* Si in Fd-3m, in shear on (001) along [100], other stresses relaxed: r²SCAN (remark: past the first instability in r2SCAN) normal strain ε<sub>n</sub> across the shear plane at γ = 24.5% 1.5 %, normal strain ε<sub>n</sub> across the shear plane at γ = 25.6% 1.4 %, normal strain ε<sub>n</sub> across the shear plane at γ = 28% 1.0 %, normal strain ε<sub>n</sub> across the shear plane at γ = 31.5% -0.4 %
* hydrogen impurity at the CSL Σ7 (21-30)[0001] symmetric tilt boundary in close-packed hexagonal ruthenium, area per solute atom of 0.61 nm²: r²SCAN (remark: not checked against measurements; the host has moments that may be an artifact) ΔE<sub>seg</sub>,FS from interstitial bulk Ru, minimum-energy site on either fracture surface, negative if bound -0.90 eV
* the gas-phase ion-pair formation e⁻ + SiF3(Me-amd) → SiF3⁻ + Me-amd⁺ (rearranged) + e⁻, Me-amd: N,N'-dimethylacetamidinato: B2GP-PLYP-D3(BJ)//ωB97X-D3(BJ) (remark: not checked against measurements) thermochemical threshold E<sub>th</sub>(0 K) 10.56 eV
* gas-phase dissociative electron attachment e⁻ + SnCl3(NEtMe) → SnCl2(NEtMe)⁻ + Cl: ωB97M-V//ωB97X-D3(BJ) (remark: not checked against measurements) thermochemical threshold E<sub>th</sub>(0 K) 0.22 eV
* gas-phase dissociation Ir(dmae) → Ir + dmae, dmae: 2-dimethylaminoethoxo: r2SCAN-D4//ωB97X-D3(BJ) (remark: not checked against measurements) bond dissociation energy at 0 K 3.25 eV
* *SiHF → *SiH + *F over Rh(111): rev-vdW-DF2 (remark: this method missed its lab check) intrinsic activation energy of the surface step, from the adsorbed reactant 1.13 eV
* β-Si3N4 in P63/m, interstitial Pt, net spin 1 μB at charge +1 and 0 μB at charge 0: HSE (remark: one vibration describes it poorly; such values missed their lab check) Huang–Rhys factor S for relaxation in charge state +1 from the geometry of charge state 0 86, effective vibrational energy ħΩ of the charge +1 state along the +1/0 configuration coordinate 10 meV, Huang–Rhys factor S for relaxation in charge state 0 from the geometry of charge state +1 92, effective vibrational energy ħΩ of the charge 0 state along the +1/0 configuration coordinate 13 meV, FWHM at 0 K of the luminescence from electron capture by a centre of charge +1 0.41 eV
* gas-phase dissociation MoMe(CO)2⁺ → MoMe(CO)⁺ + CO: ωB97M-V//ωB97X-D3(BJ) (remark: not checked against measurements) reaction energy for dissociation at 0 K 1.28 eV
* the reaction CH3C(O)2CHC(CH)O* + O* → CH3C(O)2CHC(C)O* + OH* on Mo(110): r2SCAN+rVV10//rev-vdW-DF2 (remark: the same calculation in rev-vdW-DF2 missed its lab check) energy barrier measured from the isolated adsorbed reactants 1.34 eV
* o-phase Hf<sub>0.5</sub>Zr<sub>0.5</sub>O<sub>2</sub>(100) on an amorphous SiO<sub>2</sub> layer, Zr atom (bonded to 6 O at 2.01 to 2.53 Å; 2.0 Å from the defect's centre; 3.7 Å into the orthorhombic Hf0.5Zr0.5O2 from the interface) at an O vacancy (charge 0; 3.0 Å into the orthorhombic Hf0.5Zr0.5O2 from the interface) in a stack: PBEsol ΔSCF on HSE06 geometries (remark: atoms' shifts narrowly missed their lab check; one small model of the interface; the alloy is an ordered stand-in) core-level Zr 3d binding-energy shift (relative to the mean line inside the orthorhombic Hf0.5Zr0.5O2 without the defect) -1.07 eV, initial-state part of the Zr 3d shift (relative to the mean line inside the orthorhombic Hf0.5Zr0.5O2 without the defect) -0.47 eV, final-state term of ΔE<sub>B</sub>(Zr 3d) relative to the mean E<sub>B</sub> inside defect-free orthorhombic Hf<sub>0.5</sub>Zr<sub>0.5</sub>O<sub>2</sub> -0.60 eV
* 4H-SiC in P63mc, Pb on Si's site, on the 2b site with 4 C neighbours at a mean 1.89 Å: r²SCAN Pb–C nearest-neighbour bond length for charge 0 2.14 Å, displacement of Pb from the lattice site in charge state 0 0.01 Å
* near-interface N dangling bond back-bonded to two Si for Si<sub>3</sub>N<sub>4</sub> on Si(001), 0.1 Å into the amorphous Si3N4 from interface 1, total charge 0, reaction: N-H → bare N + H in a nearby bond: r2SCAN + transition-state theory with a kT/h prefactor (remark: one path at one site in one model; not checked against measurements) common logarithm of the forward rate coefficient in s⁻¹, with zero-point correction, at 125 °C -14.3, common logarithm of the forward rate coefficient in s⁻¹, with zero-point correction, at 400 °C -3.0, zero-point-corrected log10 of the reverse reaction rate in s⁻¹ at 125 °C 4.4, zero-point-corrected log10 of the reverse reaction rate in s⁻¹ at 400 °C 8.1
* a-InGaZnO (In:Ga:Zn = 4:1:1), O atom (neighbours Ga at 1.92 Å (which has 6 O), Zn at 1.95 Å (4 O), In at 2.04 Å (6 O); 3.36 Å from the defect) at an O vacancy holding two H (charge 0; as two H on metals; the missing O was bonded to 3 In and 1 Zn; nearest metals In at 2.1 Å, In at 2.1 Å, In at 2.1 Å, In at 3.3 Å and In at 3.8 Å): HSE06 on r2SCAN geometries (remark: such values missed their lab check; a learned potential made the glass; includes a lasting rearrangement of the glass; the sign means little, as η is near 1) C_Q(¹⁷O) 4.59 MHz, quadrupolar asymmetry parameter η<sub>Q</sub> 0.96
* O-vacancy defect in a-In-Ga-Zn-O of metal composition In:Ga:Zn = 5:1:6 (atomic), averaged across sites: HISS + transition-state theory with r2SCAN prefactors (remark: a learned potential made the glass; not checked against measurements) log₁₀ Γ<sub>v</sub> (Γ<sub>v</sub> in s⁻¹), minimum-barrier vacancy hop, charge +2, T = 100 °C 5.1, log₁₀ Γ<sub>v</sub> (Γ<sub>v</sub> in s⁻¹), minimum-barrier vacancy hop, charge +2, T = 250 °C 7.2, log₁₀ Γ<sub>v</sub> (Γ<sub>v</sub> in s⁻¹), minimum-barrier vacancy hop, charge +2, T = 400 °C 8.5
* a-InGaO (In:Ga = 1:1), O atom (bonded to 2 In and 2 Ga at 1.86 to 2.52 Å), no defects, quench #2: r²SCAN (remark: such values missed their lab check; a learned potential made the glass) C_Q(¹⁷O) 4.36 MHz, quadrupolar asymmetry parameter η<sub>Q</sub> 0.22
* CH3NH adsorbed on Si-terminated CoSi2(111): RPBE//rev-vdW-DF2 (remark: the same calculation in rev-vdW-DF2 missed its lab check) formation energy relative to CH<sub>4</sub>(g), NH<sub>3</sub>(g) and H<sub>2</sub>(g) 0.76 eV